When ZrCuPb₂ in P4/nmm ((001) in-plane biaxial strain of +1.2%) is calculated with MACE-MPA-0 (machine-learned potential), the E_strained − E_unstrained is 2.034 meV per atom and the half-trace of the in-plane stress tensor (compression negative) is 1.211 GPa.
When zinc-blende CuCl in F4̄3m (+2% strain applied along the [001] axis) is calculated with RPBE, the E_strained − E_unstrained is 0.404 meV per atom and the tension-positive uniaxial stress is 0.348 GPa.
We ran PBE on In₂GaAlO₆ in R3 (-1.2% strain applied along the [11̄00] axis) and found that its E_strained − E_unstrained is 1.281 meV per atom and its tension-positive uniaxial stress is -2.946 GPa.
When hexagonal CsMgCl₃ (+1.5% strain applied along the [0001] axis) is calculated with PET-MAD-S 1.6 (machine-learned potential), the E_strained − E_unstrained is 1.134 meV per atom and the tension-positive uniaxial stress is 0.853 GPa.
We ran PBE+D3(BJ) on 2H-PbI2 in P-3m1 (-2.25% biaxial strain in the (0001) plane, other dimensions held) and found that its E_strained − E_unstrained is 5.004 meV per atom and its half-trace of the in-plane stress tensor (compression negative) is -0.886 GPa.
We ran MACE-MPA-0 (machine-learned potential) on AlInO₃ in R3c (-1.5% strain applied along the [112̄0] axis) and found that its E_strained − E_unstrained is 1.950 meV per atom and its tension-positive uniaxial stress is -3.930 GPa.
We ran PBE+D3(BJ) on TaMoS₂Se₂ in P3m1 ((0001) in-plane biaxial strain of +1.5%) and found that its E_strained − E_unstrained is 5.901 meV per atom and its half-trace of the in-plane stress tensor (compression negative) is 3.417 GPa.
When Pb4SnS2Te3 in C2/m (-1% biaxial strain in the (001) plane) is calculated with PBEsol, the E_strained − E_unstrained is 1.948 meV per atom and the half-trace of the in-plane stress tensor (compression negative) is -1.036 GPa.
We ran r²SCAN on Cs₂SnI₆ in Fm3̄m (-1% strain applied along the [001] axis) and found that its E_strained − E_unstrained is 0.136 meV per atom and its tension-positive uniaxial stress is -0.090 GPa.
We ran rSCAN on an atomically thin sheet of C (isotropic in-plane strain of -3%) and found that its E_strained − E_unstrained is 72.50 meV per atom and its average in-plane stress (tensile positive) is -15.23 N/m.
We ran PBEsol on Ba₃P₆N₈O₆ in P3̄ (strained +1.5% in shear between [11̄00] and [112̄0]) and found that its E_strained − E_unstrained is 0.673 meV per atom and its tangential stress is 1.119 GPa.
When a sheet of Sb4Se3Te3 (+3% biaxial strain in its plane) is calculated with r²SCAN, the E_strained − E_unstrained is 10.63 meV per atom and the average in-plane stress (tensile positive) is 1.727 N/m.
We ran MEAM (force field) on Fe2CoNi in P4mm (+4.5% uniaxial strain along [110], other dimensions held) and found that its E_strained − E_unstrained is 22.21 meV per atom and its tension-positive uniaxial stress is 12.87 GPa.
We ran PBEsol on LuInGa₂O₆ in P3̄m1 ((0001) in-plane biaxial strain of -1%) and found that its E_strained − E_unstrained is 2.170 meV per atom and its half-trace of the in-plane stress tensor (compression negative) is -2.817 GPa.
When 19H-SiC ((101̄0) in-plane biaxial strain of +2%, no out-of-plane cell relaxation) is calculated with PBE, the E_strained − E_unstrained is 13.08 meV per atom and the half-trace of the in-plane stress tensor (compression negative) is 10.32 GPa.
When ordered Sn₀.₁₂₅Si₀.₃₇₅Ge₀.₅ in P4̄3m ((111) in-plane biaxial strain of -1.5%) is calculated with GFN1-xTB (tight binding), the E_strained − E_unstrained is 4.717 meV per atom and the half-trace of the in-plane stress tensor (compression negative) is -2.108 GPa.
We ran PBE+D3(BJ) on Mg₂AsCl in P3m1 ((0001) in-plane biaxial strain of +1.2%) and found that its E_strained − E_unstrained is 2.306 meV per atom and its half-trace of the in-plane stress tensor (compression negative) is 1.283 GPa.
We ran PBE on ordered Si₀.₅Ge₀.₅ in Imm2 ((001) in-plane biaxial strain of +1%) and found that its E_strained − E_unstrained is 2.377 meV per atom and its half-trace of the in-plane stress tensor (compression negative) is 1.718 GPa.
When HfZrTi₂Se₈ in P3m1 ((0001) in-plane biaxial strain of +1%) is calculated with r²SCAN+D3(BJ), the E_strained − E_unstrained is 1.846 meV per atom and the half-trace of the in-plane stress tensor (compression negative) is 1.375 GPa.
When WMo4As3P2 in Cm (+1% biaxial strain in the (010) plane) is calculated with SevenNet-0 (machine-learned potential), the E_strained − E_unstrained is 1.588 meV per atom and the half-trace of the in-plane stress tensor (compression negative) is 1.639 GPa.
We ran PBE on In2GaPSb2 in Imm2 (+1.8% shear strain between [100] and [001]) and found that its E_strained − E_unstrained is 0.987 meV per atom and its tangential stress is 0.572 GPa.
We ran rigid-ion Morse (force field) on ZrTi2GeO8 in Cm (+3% shear strain between [100] and [010]) and found that its E_strained − E_unstrained is 1.736 meV per atom and its tangential stress is 1.559 GPa.
We ran PET-OMAD-S (machine-learned potential) on AgAuCuSn in P3m1 ((0001) in-plane biaxial strain of -3%) and found that its E_strained − E_unstrained is 13.42 meV per atom and its half-trace of the in-plane stress tensor (compression negative) is -3.615 GPa.
We ran PW91 on Ruddlesden-Popper Sr2TiO4 in I4/mmm (+2% biaxial strain in the (110) plane, other dimensions held) and found that its E_strained − E_unstrained is 9.910 meV per atom and its half-trace of the in-plane stress tensor (compression negative) is 5.373 GPa.
When ZrSn3S8 in R-3m (-1% uniaxial strain along [0001]) is calculated with PET-OMat-S (machine-learned potential), the E_strained − E_unstrained is 0.552 meV per atom and the tension-positive uniaxial stress is -0.722 GPa.
We ran Stillinger-Weber (force field) on an atomically thin sheet of WS₂ (isotropic in-plane strain of +2%) and found that its E_strained − E_unstrained is 10.50 meV per atom and its average in-plane stress (tensile positive) is 2.847 N/m.
We ran MACE-MPA-0 (machine-learned potential) on NaTmO₂ in I4₁/amd ((001) in-plane biaxial strain of +3%) and found that its E_strained − E_unstrained is 16.27 meV per atom and its half-trace of the in-plane stress tensor (compression negative) is 6.265 GPa.
When InGaAl₈As₁₀ in Cm ((100) in-plane biaxial strain of +2%) is calculated with GFN1-xTB (tight binding), the E_strained − E_unstrained is 6.171 meV per atom and the half-trace of the in-plane stress tensor (compression negative) is 2.202 GPa.
We ran PBEsol on Ge3N4 in P31c (+1.5% biaxial strain in the (11-20) plane) (remark: doubtful) and found that its E_strained − E_unstrained is 5.581 meV per atom.
We ran PBE on NaAuBr₃ in C2/m (strained +2.25% in shear between [001] and [010]) and found that its E_strained − E_unstrained is 0.203 meV per atom and its tangential stress is 0.101 GPa.
When Sn₅Ge in Cm ((010) in-plane biaxial strain of +3.6%, no out-of-plane cell relaxation) is calculated with PET-MAD-S 1.6 (machine-learned potential), the E_strained − E_unstrained is 24.26 meV per atom and the half-trace of the in-plane stress tensor (compression negative) is 2.999 GPa.
When defect chalcopyrite HgGa₂Se₄ ((110) in-plane biaxial strain of -2%) is calculated with PET-MAD-S 1.6 (machine-learned potential), the E_strained − E_unstrained is 5.058 meV per atom and the half-trace of the in-plane stress tensor (compression negative) is -1.599 GPa.